Computed values

r²SCAN with half a core hole predicts that an O atom (neighbours Ga at 1.83 Å (which has 4 O), Zn at 1.94 Å (4 O), Zn at 2.01 Å (5 O); 1.5 Å from the defect) at an O vacancy (charge +2; the missing O was bonded to 4 Zn; nearest metals Zn at 1.8 Å, Zn at 2.1 Å, Zn at 2.4 Å, Zn at 2.5 Å and Ga at 3.0 Å) in amorphous GaZnO_x (Ga/Zn = 1/1) (broadening width 1 eV, energies corrected to reproduce the experimental peak in ZnO) (remark: not checked against measurements; a learned potential made the glass) has a peak cross-section of the O K-edge absorption (1st of 4 peaks) of 1.00 Mb, a peak cross-section of the O K-edge absorption (2nd of 4 peaks) of 1.18 Mb, a peak cross-section of the O K-edge absorption (3rd of 4 peaks) of 0.58 Mb and a peak cross-section of the O K-edge absorption (4th of 4 peaks) of 0.56 Mb.
r²SCAN with half a core hole gives an O atom (neighbours In at 2.05 Å (which has 4 O), In at 2.08 Å (5 O), In at 2.12 Å (6 O)) in low-density non-crystalline InGaZnO4 (mass density 4.75 g/cm³) (melt-quench model no. 8, without defects, 1 eV smearing, energy calibration from the experimental ZnO peak position) (remark: not checked against measurements; a learned potential made the glass) a peak cross-section of the O K-edge absorption (1st of 3 peaks) of 0.80 Mb, a peak cross-section of the O K-edge absorption (2nd of 3 peaks) of 1.04 Mb and a peak cross-section of the O K-edge absorption (3rd of 3 peaks) of 0.61 Mb.
r²SCAN with half a core hole predicts that an O atom (of a hydroxyl; neighbours Ga at 1.87 Å (which has 4 O), Ga at 1.99 Å (5 O); H at 0.969 Å; 0.97 Å from the defect) at interstitial H (charge +1; as a hydroxyl; nearest metals Ga at 2.4 Å, Ga at 2.5 Å, Ga at 2.6 Å, Ga at 3.0 Å and Ga at 3.4 Å) in amorphous InGaO_x (In/Ga = 1/5) (broadening width 1 eV, energies corrected to reproduce the experimental peak in ZnO) (remark: not checked against measurements; a learned potential made the glass) has a peak cross-section of the O K-edge absorption (1st of 3 peaks) of 1.26 Mb, a peak cross-section of the O K-edge absorption (2nd of 3 peaks) of 0.98 Mb and a peak cross-section of the O K-edge absorption (3rd of 3 peaks) of 0.86 Mb.
r²SCAN with half a core hole gives an O atom (of a hydroxyl; neighbours Ga at 1.88 Å (which has 4 O), In at 2.14 Å (5 O); H at 1.007 Å; 1.01 Å from the defect) at interstitial H (charge +1; as a hydroxyl; nearest metals Ga at 2.4 Å, In at 2.7 Å, In at 2.7 Å, Ga at 3.0 Å and Zn at 3.3 Å) in amorphous In-Ga-Zn oxide (In:Ga:Zn = 1:3:2) (1 eV broadening, energy scale calibrated to ZnO's measured peak) (remark: not checked against measurements; a learned potential made the glass) a peak cross-section of the O K-edge absorption (the only peak) of 1.48 Mb.
r²SCAN with a full core hole predicts that an O atom (neighbours Ga at 1.83 Å (which has 4 O), Zn at 1.89 Å (3 O), Zn at 2.06 Å (4 O); 3.32 Å from the defect) at an O vacancy (charge 0; the missing O was bonded to 2 Ga and 1 Zn; nearest metals Ga at 1.2 Å, Ga at 1.5 Å, Zn at 2.7 Å, Ga at 3.5 Å and Zn at 3.6 Å) in amorphous GaZnO_x (Ga/Zn = 2/1) (broadening width 1 eV, energies corrected to reproduce the experimental peak in ZnO) (remark: not checked against measurements; a learned potential made the glass; includes a lasting rearrangement of the glass) has a peak cross-section of the O K-edge absorption (1st of 3 peaks) of 1.12 Mb, a peak cross-section of the O K-edge absorption (2nd of 3 peaks) of 0.92 Mb and a peak cross-section of the O K-edge absorption (3rd of 3 peaks) of 0.41 Mb.
r²SCAN with half a core hole predicts that an O atom (neighbours Ga at 1.81 Å (which has 4 O), In at 2.14 Å (5 O), In at 2.17 Å (4 O); 3.38 Å from the defect) at an O vacancy (charge 0; the missing O was bonded to 3 In; nearest metals In at 1.8 Å, In at 2.0 Å, In at 2.5 Å, Zn at 3.4 Å and Ga at 3.5 Å) in amorphous In-Ga-Zn oxide (In:Ga:Zn = 2:3:1) (1 eV broadening, energy scale calibrated to ZnO's measured peak) (remark: not checked against measurements; a learned potential made the glass) has a peak cross-section of the O K-edge absorption (1st of 3 peaks) of 1.19 Mb, a peak cross-section of the O K-edge absorption (2nd of 3 peaks) of 0.46 Mb and a peak cross-section of the O K-edge absorption (3rd of 3 peaks) of 0.57 Mb.
r²SCAN with half a core hole predicts that the mean spectrum of 8 random O atoms in amorphous mixed oxide of indium, gallium and zinc in the atomic proportions 2:1:1 (melt-quench model no. 8, without defects, 1 eV smearing, energy calibration from the experimental ZnO peak position) (remark: not checked against measurements; a learned potential made the glass) has a peak cross-section of the O K-edge absorption (1st of 2 peaks) of 0.97 Mb and a peak cross-section of the O K-edge absorption (2nd of 2 peaks) of 0.92 Mb.
r²SCAN with half a core hole gives the mean spectrum of 64 random O atoms in amorphous mixed oxide of indium, gallium and zinc in the atomic proportions 1:4:1 (non-defective, convolved with a 1 eV broadening function, energies calibrated using the peak observed for ZnO) (remark: not checked against measurements; a learned potential made the glass) a peak cross-section of the O K-edge absorption (1st of 2 peaks) of 1.02 Mb and a peak cross-section of the O K-edge absorption (2nd of 2 peaks) of 0.96 Mb.
LAK with a full core hole on r²SCAN geometries predicts that an O atom (neighbours Ga at 1.86 Å (which has 4 O), In at 2.25 Å (5 O), In at 2.35 Å (6 O), In at 2.41 Å (6 O); 2.4 Å from the defect) at an O vacancy (charge 0; the missing O was bonded to 1 In and 2 Ga; nearest metals Ga at 1.7 Å, Ga at 2.0 Å, In at 2.4 Å, In at 2.9 Å and Ga at 3.7 Å) in amorphous InGaO_x (In/Ga = 2/1) (broadening width 1 eV, energies corrected to reproduce the experimental peak in ZnO) (remark: not checked against measurements; a learned potential made the glass; it may ionize in a larger cell) has a peak cross-section of the O K-edge absorption (1st of 3 peaks) of 1.32 Mb, a peak cross-section of the O K-edge absorption (2nd of 3 peaks) of 0.69 Mb and a peak cross-section of the O K-edge absorption (3rd of 3 peaks) of 0.45 Mb.
r²SCAN with half a core hole gives an O atom (of a hydroxyl; neighbours Ga at 1.87 Å (which has 4 O), Zn at 2.02 Å (4 O); H at 0.970 Å; 0.97 Å from the defect) at interstitial H (charge +1; as a hydroxyl; nearest metals Ga at 2.5 Å, Zn at 2.5 Å, Zn at 2.6 Å, In at 2.8 Å and Ga at 3.0 Å) in amorphous In-Ga-Zn oxide (In:Ga:Zn = 1:2:1) (1 eV broadening, energy scale calibrated to ZnO's measured peak) (remark: not checked against measurements; a learned potential made the glass) a peak cross-section of the O K-edge absorption (the only peak) of 1.61 Mb.
r²SCAN with half a core hole gives an O atom (neighbours Ga at 1.86 Å (which has 4 O), Zn at 1.89 Å (4 O), In at 2.15 Å (6 O)) in amorphous In-Ga-Zn oxide (In:Ga:Zn = 2:1:3) (defect-free, quenched sample 6, 1 eV broadening, energy scale calibrated to ZnO's measured peak) (remark: not checked against measurements; a learned potential made the glass) a peak cross-section of the O K-edge absorption (1st of 2 peaks) of 1.17 Mb and a peak cross-section of the O K-edge absorption (2nd of 2 peaks) of 1.22 Mb.
r²SCAN with half a core hole predicts that an O atom (neighbours Ga at 1.87 Å (which has 4 O), Ga at 1.92 Å (4 O), Ga at 1.92 Å (4 O); 2.08 Å from the defect) at an O vacancy (charge +2; the missing O was bonded to 4 Ga; nearest metals Ga at 2.0 Å, Ga at 2.1 Å, Ga at 2.3 Å, Ga at 2.4 Å and Ga at 3.6 Å) in amorphous GaZnO_x (Ga/Zn = 5/1) (broadening width 1 eV, energies corrected to reproduce the experimental peak in ZnO) (remark: not checked against measurements; a learned potential made the glass) has a peak cross-section of the O K-edge absorption (1st of 2 peaks) of 1.65 Mb and a peak cross-section of the O K-edge absorption (2nd of 2 peaks) of 0.98 Mb.
r²SCAN with half a core hole gives an O atom (neighbours Ga at 1.86 Å (which has 4 O), Ga at 1.88 Å (4 O), In at 2.07 Å (5 O)) in amorphous mixed oxide of indium, gallium and zinc in the atomic proportions 3:2:1 (melt-quench model no. 2, without defects, 1 eV smearing, energy calibration from the experimental ZnO peak position) (remark: not checked against measurements; a learned potential made the glass) a peak cross-section of the O K-edge absorption (1st of 3 peaks) of 1.18 Mb, a peak cross-section of the O K-edge absorption (2nd of 3 peaks) of 1.07 Mb and a peak cross-section of the O K-edge absorption (3rd of 3 peaks) of 0.41 Mb.
LAK with a full core hole on r²SCAN geometries gives an O atom (neighbours In at 2.11 Å (which has 6 O), Zn at 2.14 Å (5 O), In at 2.15 Å (5 O), In at 2.20 Å (6 O)) in amorphous InZnO_x (In/Zn = 5/1) (melt-quench model no. 4, without defects, 1 eV smearing, energy calibration from the experimental ZnO peak position) (remark: not checked against measurements; a learned potential made the glass) a peak cross-section of the O K-edge absorption (1st of 3 peaks) of 1.03 Mb, a peak cross-section of the O K-edge absorption (2nd of 3 peaks) of 0.75 Mb and a peak cross-section of the O K-edge absorption (3rd of 3 peaks) of 0.70 Mb.
r²SCAN with half a core hole predicts that an O atom (neighbours Zn at 1.89 Å (which has 4 O), Zn at 1.92 Å (4 O), Zn at 1.96 Å (4 O), Zn at 2.04 Å (5 O); 3.36 Å from the defect) at an O vacancy (charge +2; the missing O was bonded to 4 Zn; nearest metals Zn at 1.7 Å, Zn at 2.1 Å, Zn at 2.9 Å, Zn at 2.9 Å and Zn at 3.0 Å) in amorphous InZnO_x (In/Zn = 1/5) (broadening width 1 eV, energies corrected to reproduce the experimental peak in ZnO) (remark: not checked against measurements; a learned potential made the glass) has a peak cross-section of the O K-edge absorption (1st of 2 peaks) of 1.10 Mb and a peak cross-section of the O K-edge absorption (2nd of 2 peaks) of 0.84 Mb.
LAK with a full core hole on r²SCAN geometries predicts that an O atom (neighbours Ga at 1.85 Å (which has 4 O), Zn at 1.90 Å (4 O), Ga at 1.93 Å (3 O); 3.07 Å from the defect) at an O vacancy (charge 0; the missing O was bonded to 1 Ga and 2 Zn; nearest metals Zn at 1.6 Å, Ga at 1.6 Å, Zn at 2.1 Å, Zn at 3.3 Å and Ga at 3.3 Å) in amorphous mixed oxide of indium, gallium and zinc in the atomic proportions 1:1:2 (broadening width 1 eV, energies corrected to reproduce the experimental peak in ZnO) (remark: not checked against measurements; a learned potential made the glass; includes a lasting rearrangement of the glass) has a peak cross-section of the O K-edge absorption (1st of 2 peaks) of 1.10 Mb and a peak cross-section of the O K-edge absorption (2nd of 2 peaks) of 0.83 Mb.
r²SCAN with half a core hole gives an O atom (of a hydroxyl; neighbours Zn at 2.04 Å (which has 5 O), In at 2.23 Å (6 O), In at 2.38 Å (7 O); H at 0.970 Å; 0.97 Å from the defect) at interstitial H (charge +1; as a hydroxyl; nearest metals In at 2.5 Å, In at 2.7 Å, In at 2.7 Å, In at 2.7 Å and Zn at 2.7 Å) in amorphous In-Ga-Zn oxide (In:Ga:Zn = 2:2:1) (1 eV broadening, energy scale calibrated to ZnO's measured peak) (remark: not checked against measurements; a learned potential made the glass; includes a lasting rearrangement of the glass) a peak cross-section of the O K-edge absorption (1st of 2 peaks) of 0.80 Mb and a peak cross-section of the O K-edge absorption (2nd of 2 peaks) of 1.35 Mb.
LAK with a full core hole on r²SCAN geometries predicts that an O atom (neighbours Ga at 1.81 Å (which has 4 O), Ga at 1.83 Å (4 O), In at 2.21 Å (5 O)) in amorphous InGaO_x (In/Ga = 1/2) (melt-quench model no. 3, without defects, 1 eV smearing, energy calibration from the experimental ZnO peak position) (remark: not checked against measurements; a learned potential made the glass) has a peak cross-section of the O K-edge absorption (1st of 2 peaks) of 1.25 Mb and a peak cross-section of the O K-edge absorption (2nd of 2 peaks) of 0.63 Mb.
LAK with a full core hole on r²SCAN geometries gives an O atom (of a hydroxyl; neighbours Zn at 1.92 Å (which has 4 O), Zn at 1.95 Å (4 O); H at 0.991 Å; 0.99 Å from the defect) at interstitial H (charge +1; as a hydroxyl; nearest metals Zn at 2.5 Å, Zn at 2.5 Å, Zn at 2.6 Å, Zn at 2.8 Å and Zn at 2.9 Å) in amorphous GaZnO_x (Ga/Zn = 1/5) (broadening width 1 eV, energies corrected to reproduce the experimental peak in ZnO) (remark: not checked against measurements; a learned potential made the glass; includes a lasting rearrangement of the glass) a peak cross-section of the O K-edge absorption (1st of 2 peaks) of 0.76 Mb and a peak cross-section of the O K-edge absorption (2nd of 2 peaks) of 1.48 Mb.
r²SCAN with a full core hole gives an O atom (neighbours Ga at 1.79 Å (which has 4 O), Ga at 1.88 Å (5 O), Ga at 1.99 Å (5 O); 1.44 Å from the defect) at an O vacancy (charge +2; the missing O was bonded to 3 Ga; nearest metals Ga at 1.6 Å, Ga at 2.1 Å, Ga at 2.2 Å, Ga at 3.1 Å and Ga at 3.3 Å) in non-crystalline Ga2O3 (broadening width 1 eV, energies corrected to reproduce the experimental peak in ZnO) (remark: not checked against measurements; a learned potential made the glass; includes a lasting rearrangement of the glass) a peak cross-section of the O K-edge absorption (1st of 3 peaks) of 1.52 Mb, a peak cross-section of the O K-edge absorption (2nd of 3 peaks) of 0.63 Mb and a peak cross-section of the O K-edge absorption (3rd of 3 peaks) of 0.46 Mb.
r²SCAN with half a core hole gives an O atom (of a hydroxyl; neighbours Zn at 1.88 Å (which has 4 O), Zn at 1.97 Å (5 O); H at 0.972 Å; 0.97 Å from the defect) at interstitial H (charge +1; as a hydroxyl; nearest metals Zn at 2.3 Å, Zn at 2.5 Å, Zn at 2.8 Å, Ga at 3.1 Å and Zn at 3.1 Å) in amorphous mixed oxide of indium, gallium and zinc in the atomic proportions 3:1:2 (broadening width 1 eV, energies corrected to reproduce the experimental peak in ZnO) (remark: not checked against measurements; a learned potential made the glass) a peak cross-section of the O K-edge absorption (1st of 3 peaks) of 1.36 Mb, a peak cross-section of the O K-edge absorption (2nd of 3 peaks) of 0.82 Mb and a peak cross-section of the O K-edge absorption (3rd of 3 peaks) of 0.55 Mb.
r²SCAN with half a core hole predicts that an O atom (neighbours Zn at 1.93 Å (which has 4 O), Zn at 2.01 Å (5 O), Zn at 2.10 Å (4 O), In at 2.14 Å (5 O); 2.03 Å from the defect) at an O vacancy (charge +2; the missing O was bonded to 2 In and 2 Zn; nearest metals In at 2.4 Å, In at 2.4 Å, Zn at 2.5 Å, Zn at 2.5 Å and Zn at 2.8 Å) in amorphous InZnO_x (In/Zn = 1/2) (broadening width 1 eV, energies corrected to reproduce the experimental peak in ZnO) (remark: not checked against measurements; a learned potential made the glass; includes a lasting rearrangement of the glass) has a peak cross-section of the O K-edge absorption (1st of 2 peaks) of 1.05 Mb and a peak cross-section of the O K-edge absorption (2nd of 2 peaks) of 1.17 Mb.
LAK with a full core hole on r²SCAN geometries gives an O atom (neighbours In at 2.09 Å (which has 4 O), In at 2.22 Å (6 O), In at 2.24 Å (6 O), In at 2.45 Å (6 O)) in non-crystalline In2O3 (melt-quench model no. 7, without defects, 1 eV smearing, energy calibration from the experimental ZnO peak position) (remark: not checked against measurements; a learned potential made the glass) a peak cross-section of the O K-edge absorption (1st of 2 peaks) of 1.18 Mb and a peak cross-section of the O K-edge absorption (2nd of 2 peaks) of 0.55 Mb.